First-principles data

We ran rev-vdW-DF2 on the C adatom on Si-terminated C54-TiSi$_2$(111) with 13.2 preadsorbed Si atoms per nm² (in-plane cell area 1.36 nm²) (remark: this method missed its lab check on clean surfaces; the search may have missed a lower arrangement of the layer) and found that its ΔE$_f$ [CH$_4$(g)/H$_2$(g) reference] is 1.46 eV.
When Ni/Si-terminated NiSi(111) with adsorbed CH$_3$N(CH$_2$)CH$_2$CH$_2$N(CH$_3$)CH$_3$ is calculated with RPBE//rev-vdW-DF2 (remark: the same calculation in rev-vdW-DF2 missed its lab check), the formation energy w.r.t. CH$_4$(g) + NH$_3$(g) + H$_2$(g) is 7.53 eV.
When SiHCl2 adsorbed on Si-terminated tetragonal MoSi2(112) precovered with 4.0 N(CH3)2 per nm² (in-plane cell area 1.24 nm²) is calculated with rev-vdW-DF2 (remark: this method missed its lab check on clean surfaces), the formation energy w.r.t. HCl(g) + SiH$_4$(g) + H$_2$(g) is -1.82 eV.
We ran optB88-vdW//rev-vdW-DF2 on SiClI adsorbed on the Si-terminated NbSi$_2$(10$\bar{1}$2) surface (remark: the same calculation in rev-vdW-DF2 missed its lab check; some starts fell apart, so it may be short-lived) and found that its energy of formation from HCl(g), SiH$_4$(g), HI(g) and H$_2$(g) is -2.32 eV.
When interstitial O in amorphous In2O3 (at a site where it rests at charge 0 as a peroxide ion, with O bonded to In at 2.23 Å, In at 2.31 Å, In at 2.49 Å, and O bonded to In at 2.16 Å, In at 2.43 Å, Fermi level at the conduction band minimum, against ½O2) is calculated with HISS (remark: a learned potential made the glass; not checked against measurements, and a related check on crystals missed; one site in one model), the energy required to form the defect in charge state 0 is 1.05 eV and the energy required to form the defect in charge state -2 is -0.88 eV.
We ran DD-PBE0 on interstitial oxygen in amorphous InGaZnO$_4$ quenched at 3 K/ps (at a site where it rests at charge 0 as a peroxide ion, with O bonded to Ga at 2.06 Å, In at 2.37 Å, In at 2.44 Å, and O bonded to Ga at 1.86 Å, In at 2.44 Å, Fermi level at the conduction band minimum, against ½O2) (remark: a learned potential made the glass; not checked against measurements, and a related check on crystals missed; one site in one model; includes a lasting rearrangement of the glass) and found that its energy required to form the defect in charge state 0 is 0.78 eV.
When one N atom replacing one O atom in amorphous In-Ga-Zn oxide (In:Ga:Zn atomic ratio 3:1:1) (O position with first-shell Zn at 1.91, 1.94 Å and In at 2.10 Å in the undefected host, E$_F$ at the CB minimum, (1/2)N$_2$ and (1/2)O$_2$ as energy references) is calculated with DD-PBE0 (remark: a learned potential made the glass; not checked against measurements, and a related check on crystals missed; one site in one model; may include the glass's own relaxation), the energy required to form the defect in charge state -1 is 3.99 eV.
We ran rev-vdW-DF2 on CCCHCC adsorbed on Al-terminated theta-CuAl$_2$(001) (remark: this method missed its lab check) and found that its ΔE$_f$ [CH$_4$(g)/H$_2$(g) reference] is 8.12 eV.